| formula | symmetry | system | theory | remark | DOS near E_F (about ±0.2 eV) [states/eV per atom] |
|---|---|---|---|---|---|
| tetragonal Pt₂CuAl intermetallic | #139 | (100) face, 4.0-Å-thick slab | r2SCAN+SOC | - | 0.391 |
| orthorhombic lanthanum oxide LaO₃ | #63 | - | r2SCAN-L | - | 0.177 |
| orthorhombic niobium selenide NbSe₅ | #63 | nanosheet, 3L | HISS | - | 0.216 |
| trigonal Rh₂Pd intermetallic | #164 | (0001) face, 13.2-Å-thick slab | WC | - | 1.932 |
| rhombohedral BaSrPdGa intermetallic | #160 | (112̄0) face, 4.4-Å-thick slab | rev-vdW-DF2 | - | 0.834 |
| orthorhombic V₁₁Pt intermetallic | #71 | (001) face, 6.2-Å-thick slab | HSEsol | - | 0.964 |
| tetragonal YPdAuAg intermetallic | #119 | (100) face, 8.3-Å-thick slab | r2SCAN+SOC | - | 0.571 |
| tetragonal aluminum tin sulfide AlSnS₂ | #140 | (100) face, 3.9-Å-thick slab | r²SCAN | doubtful | 0.381 |